| Crystal | Symmetry | Case | Method | Remark | Highest phonon wavenumber at q = 0 (without LO–TO splitting) [cm-1] |
|---|---|---|---|---|---|
| Y2Pt2BiSb | R3m, rhombohedral | - | MACE-MPA-0 (machine-learned potential) | without LO-TO splitting | 163 |
| Fe2Pt3Ni3 | P-4m2 | - | EAM (force field) | without LO-TO splitting | 261 |
| ordered Hf0.5Zr0.5Se2 | C2/m, monoclinic | +2.25% shear strain between [010] and [001] | PET-OMat-S+D3(BJ) (machine-learned potential) | without LO-TO splitting | 245 |
| Na3OCl | Pm-3m | -2% biaxial strain in the (001) plane | LDA | without LO-TO splitting | 501 |
| silver chromium disulfide (AgCrS2) | R3m, rhombohedral | - | PET-OMat-S (machine-learned potential) | without LO-TO splitting | 366 |
| Na2TlAlCl6 | P4/mmm, tetragonal | - | PET-MAD-S 1.6 (machine-learned potential) | without LO-TO splitting | 586 |
| Mn2InB2 | Cmmm, orthorhombic | - | SevenNet-l3i5 (machine-learned potential) | without LO-TO splitting | 889 |
| ordered W0.5Mo0.5Se2 | P-6m2, hexagonal | +0.8% biaxial strain in the (0001) plane | PBE+D3(BJ) | without LO-TO splitting | 346 |